DFT results

V-doped polar orthorhombic (Pca2_1) Hf0.5Zr0.5O2 with V on 12.5% of the cation sites and compensating vacancies on 3.12% of the cation sites, fully relaxed, one Zr14Hf13V4O64 special quasirandom structure (SQS), single-domain, x_1 along the long axis and x_3 along P, with P referenced to fluorite
functional: r²SCAN+rVV10
remark: not checked against measurements
stiffness coefficient C11: 160 GPa
stiffness coefficient C22: 306 GPa
stiffness coefficient C33: 312 GPa
stiffness coefficient C23: 103 GPa
stiffness coefficient C13: 45 GPa
stiffness coefficient C12: 66 GPa

amorphous In-Zn oxide (In:Zn = 1:5), Zn atom (bonded to 4 O; 3.73 Å from the defect) at interstitial H (charge +1; as a hydroxyl; nearest metals Zn at 2.4 Å, Zn at 2.5 Å, Zn at 2.5 Å, Zn at 2.6 Å and Zn at 2.7 Å)
functional: HSE06 on r²SCAN geometries
remark: such values missed their lab check; a learned potential made the glass; includes a lasting rearrangement of the glass
electric quadrupole interaction constant C_Q(⁶⁷Zn): 18.6 MHz

wurtzite aluminum nitride, P(i) defect, defects of charge -1 at 1 × 10²⁰ cm⁻³, no scattering by free electrons or holes
functional: HSE06 (partly with r²SCAN force constants) + T-matrix and Boltzmann transport
remark: the same calculation in r2SCAN missed its lab check on dopants that give free carriers; the defect's scattering is probably a little low
κ_lat perpendicular to c at room temperature: 88.3 W m⁻¹ K⁻¹
phonon thermal conductivity parallel to the c-axis at room temperature: 96.3 W m⁻¹ K⁻¹

antipolar orthorhombic (Pbca) HfO2 with Sn on 12.5% of the cation sites, stress-free, one quasi-random Hf28Sn4O64 cell
functional: DFT-PBEsol
remark: not checked against measurements
smallest of the three pseudocubic lattice parameters: 4.994 Å
median of the three pseudocubic lattice parameters: 5.049 Å
longest pseudocubic lattice parameter: 5.216 Å

bare Pt(111), one impact of a neutral 4 eV Xe atom, incident at 45° from the normal, on a line that passes 1.63 Å from Pt at the top and 1.95 Å from Pt at the top, slab at 0 K, depths below the host's highest atom, negative above it
functional: r²SCAN molecular dynamics
remark: one trajectory, not a mean
shortest projectile–atom distance in the 1.3 fs snapshot: 4.45 Å
shortest projectile–atom distance in the 27.2 fs snapshot: 3.98 Å
shortest projectile–atom distance in the 53.7 fs snapshot: 3.54 Å
shortest projectile–atom distance in the 80.1 fs snapshot: 3.18 Å
shortest projectile–atom distance in the 107 fs snapshot: 2.94 Å
shortest projectile–atom distance in the 135.9 fs snapshot: 2.65 Å

ZnInGaO4 (indium gallium zinc oxide) (space group R3m), P(In) defect, modeled as ordered, q = +2 defects at 1E20/cm³, no phonon scattering by electrons or holes
functional: HSE06 (partly with r²SCAN force constants) + T-matrix and Boltzmann transport
remark: the same calculation in r2SCAN missed its lab check on dopants that give free carriers; the defect's scattering is probably a little low; the real, disordered material conducts heat much less well
average defect scattering rate of 0.5 THz phonons from the force-constant difference alone: 0.028 ns⁻¹
average defect scattering rate of 1 THz phonons from the force-constant difference alone: 0.46 ns⁻¹
average defect scattering rate of 1.5 THz phonons from the force-constant difference alone: 2.6 ns⁻¹
average defect scattering rate of 2 THz phonons from the force-constant difference alone: 14 ns⁻¹
average defect scattering rate of 3 THz phonons from the force-constant difference alone: 94 ns⁻¹
average defect scattering rate of 4 THz phonons from the force-constant difference alone: 95 ns⁻¹

bare W(110) surface, reaction Mo(CO)6 → Mo(CO)5* + CO* at a full inhibitor layer of acetic acid (bound by AcOH → C2H3O2* + ½ H2; 7.4 per nm²), 1.48 nm² surface unit cell
functional: r²SCAN+rVV10
remark: not checked against measurements; a structure isn't fully relaxed; from a constrained structure, not a true saddle; the inhibitors move aside, over an unknown barrier
apparent barrier (transition state vs. separated reactants): 5.52 eV
activation energy from the adsorbed state: 5.90 eV
ETS(inhibited) − ETS(uninhibited), each at its best site: 11.12 eV

one Ar atom on free-standing monolayer h-BN with a six-atom hole (one ring) whose 6 rim atoms each carry one H, in the physisorbed state
functional: HSE06-D3(BJ) on r²SCAN+rVV10 geometries
calculated band gap at Γ for a periodic sheet of 72 atoms: 5.67 eV

atomic Cl adsorbed on α-cristobalite SiO2(101) with 4.9 F per nm², surface coverage 0.61 /nm²
functional: RPBE-D3//r²SCAN+rVV10
remark: not checked against measurements
Ead (negative values indicate attraction to the surface): -0.17 eV
adsorption energy relative to ½ Cl2: 1.12 eV

isolated neutral Ne–Sc diatomic system, lowest state found, positive when the dipole vector (− to +) points toward Sc
functional: scalar-relativistic r²SCAN
electric dipole moment at an internuclear distance of 0.4 Å: 1.04 D
electric dipole moment at an internuclear distance of 0.45 Å: 1.70 D
electric dipole moment at an internuclear distance of 0.5 Å: 1.23 D
electric dipole moment at an internuclear distance of 0.6 Å: 0.99 D
electric dipole moment at an internuclear distance of 0.7 Å: 1.06 D
electric dipole moment at an internuclear distance of 0.8 Å: 0.34 D

4H-silicon carbide, F(i)-Va(Si) pair, polytype 4H, quasicubic (k) Si lattice site, defect charge -2, total spin 1/2, point group ≈ Cs
functional: r²SCAN on HSE06 geometries
sum of C atomic spin populations: 0.93 electrons
sum of F atomic spin populations: 0.04 electrons
sum of Si atomic spin populations: 0.03 electrons

gas-phase DEA reaction SiH(OH) + e⁻ → Si(OH)⁻ + H
functional: CCSD(T)//ωB97X-D3(BJ)
remark: not checked against measurements
thermodynamic threshold energy at 0 K: 2.74 eV

TiSi (titanium monosilicide) (space group Pnma)
functional: DFT-PBEsol
remark: not checked against measurements
energy of formation of a Schottky defect per formula unit in the dilute limit: 4.77 eV
antisite defect pair formation energy in the dilute limit, without binding energy: 6.70 eV
Ti Frenkel pair formation energy for well-separated defects: 8.21 eV
Si Frenkel pair formation energy for well-separated defects: 6.55 eV

gaseous Pt(cyclo[CH2CH2CHCHCH2CHCHCH])(CH3)2
functional: ωB97X-D3(BJ)
dipole moment μ: 3.62 D

GaN(0001) with OH and H2O coadsorbed in a 3:1 ratio and occupying all top-layer Ga sites, band of the bend of OH bonded to Ga (the lower in wavenumber of 2 such; 2 modes per cell), 1.0 nm² supercell
functional: r²SCAN+rVV10
remark: the slab has an unscreened polarization field
harmonic frequency ω of the band's lowest-frequency mode: 851 cm-1
maximum harmonic wavenumber among the band's modes: 877 cm-1

CH3CH2CH3* on Hf/N-terminated HfN(100)
functional: detailed balance with unit sticking on r²SCAN+rVV10//rev-vdW-DF2
remark: the same calculation in rev-vdW-DF2 missed its lab check on binding energies; the program warned about an electronic state
log10 of the desorption rate constant in s⁻¹ at 200 °C: 10.2
log10 of the desorption rate constant in s⁻¹ at 300 °C: 11.1
log10 of the desorption rate constant in s⁻¹ at 400 °C: 11.7